DFT results

The (001) surface of BaLaAgS3 (space group Cmcm) (ending in half a plane of BaAgS over S, from the bulk band edges) was studied in HSE06, where its E<sub>vac</sub> − E<sub>VBM</sub> equals 5.3 eV.

A S self-interstitial (S<sub>i</sub>) in CaCu<sub>2</sub>S<sub>2</sub> (space group P-3m1) was studied in r²SCAN with HSE06 band edges (remark: further charges may be stable), where its ZPL (h⁺ capture at q = -2) equals 1.65 eV, its d<sub>FC</sub> (hole capture, initial charge state -2) equals 0.30 eV, its mean phonon energy ħω for hole capture at q = -2 equals 24 meV, its lower limit on the Huang–Rhys factor for hole capture by a center of charge -2 equals 12.5, its classical activation barrier to radiationless hole capture at a centre of charge -2 equals 1.52 eV and its luminescence band maximum for radiative capture of a hole by the defect with charge -2 equals 1.35 eV.

A self-localized electron in K<sub>3</sub>Al<sub>2</sub>As<sub>3</sub> (space group P2<sub>1</sub>/m) was studied in r²SCAN+rVV10 (remark: no self-trapped carrier was found), where its polaron binding energy equals 0.00 eV.

Within r²SCAN with HSE06 band edges, a Si-for-As substitution (SiAs) in Hg<sub>2</sub>(AsO<sub>4</sub>)F (space group C2/c) (remark: further charges may be stable) is found to have a number of unpaired electrons in the 0 charge state of 1 and a number of unpaired electrons in the -1 charge state of 0.00.

Within r²SCAN with HSE06 band edges, a H interstitial (H<sub>i</sub>) in Hf<sub>3</sub>SnO<sub>8</sub> (space group P2) (remark: further charges may be stable) is found to have a (+1/-1) charge transition level above the VBM of 4.63 eV and a (+1/-1) charge transition level below the CBM of 0.88 eV.

Within HSE06, the (110) surface of Sc3SbO7 (space group C2221) (ending in half a plane of O over 2 O, O, Sc2Sb2, O, 2 O, 2 O and O, from the bulk band edges) is found to have an E<sub>vac</sub> − E<sub>VBM</sub> of 7.8 eV.

Within r2SCAN, Ta migration by the interstitial mechanism in ZnS (space group F-43m) (zinc-blende, charge +4, unpaired electrons: 1) (remark: In r2SCAN a form with the displaced host atom further from the guest, or the host further rearranged, lies up to 0.2 eV below the lowest compact form) is found to have an E<sub>m</sub> (3D) of 1.05 eV.

Within r²SCAN with HSE06 band edges, a Ba-site vacancy (VBa) in Ba<sub>3</sub>Y<sub>2</sub>O<sub>6</sub> (space group I4/mmm) (crystallographic site 4e, x/a = 0, y/b = 0, z/c = 0.18) is found to have a zero-phonon line (ZPL) for electron capture at q = -1 of 3.27 eV, an E<sub>rel</sub> (e⁻ capture at q = -1) of 0.98 eV, a mean energy of the phonons coupled to electron capture by a center of charge -1 of 42 meV, a lower-bound Huang-Rhys factor for capture of an electron by the defect with charge -1 of 23.2, a classical electron capture barrier ΔE<sub>b</sub> (initial charge -1) of 1.34 eV and a peak photon energy emitted if electron capture by the -1 charge state is radiative of 2.29 eV.

A F-for-O substitution (F<sub>O</sub>) in brannerite-type zinc metavanadate (Wyckoff position 4i (0.35, 0, 0.89)) was studied in r²SCAN with HSE06 band edges, where its ZPL (h⁺ capture at q = 0) equals 2.37 eV, its d<sub>FC</sub> (hole capture, initial charge state 0) equals 0.46 eV, its mean phonon energy ħω for hole capture at q = 0 equals 93 meV, its lower limit on the Huang–Rhys factor for hole capture by a center of charge 0 equals 4.9, its classical activation barrier to radiationless hole capture at a centre of charge 0 equals 2.01 eV and its luminescence band maximum for radiative capture of a hole by the defect with charge 0 equals 1.91 eV.

Within r²SCAN+rVV10, SnAs (space group C2/m) is found to have an energy above the hull (EAH) of 11 meV atom⁻¹, an energy of cohesion of 3.35 eV/atom, a density of 5.76 g/cm³ and a ΔH<sub>f</sub> (incl. SOC) of -0.081 eV/atom.

Within r²SCAN+rVV10 with HSE06 band edges, a Si-for-Al substitution (SiAl) in Al<sub>2</sub>TeSe<sub>2</sub> (space group I4<sub>1</sub>md) (Δμ at the growth limit of lowest defect ΔH<sub>f</sub>) (remark: further charges may be stable) is found to have a formation energy for E<sub>F</sub> in the middle of the band gap of 1.15 eV.

A Tm self-interstitial (Tm<sub>i</sub>) in thulium oxide iodide (space group P4/nmm) (Δμ at the growth limit of lowest defect ΔH<sub>f</sub>) was studied in r²SCAN+rVV10 with HSE06 band edges, where its formation energy for E<sub>F</sub> in the middle of the band gap equals 1.88 eV.

Li on Ca's site in pseudowollastonite (CaSiO3) (space group C2/c) (site 4e at 0 0.66 0.25) was studied in HSE06 (remark: further charges may be stable), where its (0/-1) charge transition level above the VBM equals 0.78 eV and its (0/-1) charge transition level below the CBM equals 5.76 eV.

Within r²SCAN+rVV10, BaCu<sub>2</sub>SnSeS<sub>3</sub>(010) surface (space group P1) (a half layer of Ba termination above Se, from the bulk band edges) is found to have an E<sub>vac</sub> − E<sub>VBM</sub> of 3.6 eV.

ordered ScMg<sub>0.5</sub>Zn<sub>1.5</sub>(0001) surface (space group P-3m1) (a half layer of Mg termination above Zn) was studied in r2SCAN, where its E<sub>surf</sub> equals 1.4 J/m².

Within HSE06, CaGeN<sub>2</sub>(110) surface (space group I-42d) (N termination above CaGe, from the bulk band edges) is found to have an E<sub>vac</sub> − E<sub>VBM</sub> of 5.0 eV.

Ca migration by the vacancy mechanism in Ca3Al3NbSi2O14 (space group P321) (charge: 2, path: the easiest) was studied in HSE06 on a learned potential's paths, where its diffusion barrier equals 1.74 eV.

BiInS<sub>2</sub>(0001) surface (space group R-3m) (a half layer of Bi termination above S) was studied in r²SCAN+rVV10, where its Δz of surface Bi (positive away from the slab center) equals -0.86 angstrom.

O vacancy in Sn5W8O22 (space group P63/m) (site 2a at 0 0 0.25, in the growth that favours it most) was studied in r²SCAN with HSE06 band edges, where its E<sub>form</sub> at the VBM (q = +2) equals -1.25 eV, its E<sub>form</sub> at the VBM (q = +1) equals -0.21 eV, its E<sub>form</sub> at the VBM (q = 0) equals 1.14 eV, its E<sub>form</sub> at the VBM (q = -1) equals 3.50 eV and its E<sub>form</sub> at the VBM (q = -2) equals 5.99 eV.

K on Mo's site in 2H-MoS2 (space group P63/mmc) was studied in DD-RSH-CAM, where its (0/-1) charge transition level above the VBM equals 0.40 eV, its (0/-1) charge transition level below the CBM equals 1.08 eV, its (-1/-2) charge transition level above the VBM equals 0.69 eV and its (-1/-2) charge transition level below the CBM equals 0.79 eV.

A F-for-C substitution (FC) in 3C-carborundum was studied in r²SCAN with HSE06 band edges (remark: further charges may be stable), where its number of unpaired electrons in the +3 charge state equals 0.00, its number of unpaired electrons in the +2 charge state equals 1 and its number of unpaired electrons in the +1 charge state equals 0.00.

Within r2SCAN, Dy<sub>4</sub>B<sub>4</sub>O<sub>11</sub>F<sub>2</sub>(100) surface (space group C2/c) (O termination above B<sub>2</sub>O, from the bulk band edges) (remark: 4f levels left out) is found to have an electron affinity of 1.4 eV.

Within r²SCAN with HSE06 band edges, a H interstitial (H<sub>i</sub>) in tetragonal garnet calcium metagermanate (Δμ at the growth limit of lowest defect ΔH<sub>f</sub>) is found to have a formation energy for E<sub>F</sub> in the middle of the band gap of -0.11 eV.

The (100) surface of NdNiGa2 (space group Cmmm) (ending in NdNiGa2 over NdNiGa2) was studied in r2SCAN, where its Δz of surface Nd (positive away from the slab center) equals -0.08 angstrom and its Δz of surface Ni (positive away from the slab center) equals -0.17 angstrom.

Within r2SCAN, the (100) surface of TeO2 (space group C2) (ending in O over Te, from the bulk band edges) is found to have an electron affinity of 3.0 eV.

Within r2SCAN, copper iron tin selenide(101) surface (space group I-42m) (a half layer of Sn termination above Se, from the bulk band edges) is found to have an E<sub>vac</sub> − E<sub>VBM</sub> of 5.3 eV.

Within r2SCAN, YIrSi(100) surface (space group Pnma) (Ir termination above Si) is found to have a work function of 5.1 eV.

A self-localized electron in trisodium arsenide (space group P6<sub>3</sub>/mmc) was studied in r2SCAN (remark: no self-trapped carrier was found), where its polaron binding energy equals 0.00 eV.

C on O's site in monoclinic HfO2 (space group P21/c) was studied in HSE06, where its metastable (+1/0) charge transition level above the VBM equals 3.08 eV, its metastable (+1/0) charge transition level below the CBM equals 2.61 eV, its metastable (0/-1) charge transition level above the VBM equals 2.87 eV, its metastable (0/-1) charge transition level below the CBM equals 2.82 eV, its metastable (-1/-2) charge transition level above the VBM equals 2.96 eV and its metastable (-1/-2) charge transition level below the CBM equals 2.73 eV.

A Li-for-Zn substitution (LiZn) in Zn<sub>3</sub>BeTe<sub>4</sub> (space group P-43m) (Δμ at the growth limit of lowest defect ΔH<sub>f</sub>) was studied in r²SCAN+rVV10 with HSE06 band edges, where its E<sub>form</sub> at the VBM (q = 0) equals 0.93 eV and its E<sub>form</sub> at the VBM (q = -1) equals 1.03 eV.

A disordered solid solution of Cr<sub>0.778</sub>Nb<sub>0.222</sub>Si<sub>2</sub> (space group P6<sub>2</sub>22) was studied in r2SCAN, where its formation energy per atom equals -0.3 eV/atom.

Migration of the Gd vacancy in orthorhombic GdTiO<sub>3</sub> (ion charge: 3, path: the easiest) was studied in r²SCAN+U on a learned potential's paths, where its diffusion barrier equals 3.08 eV.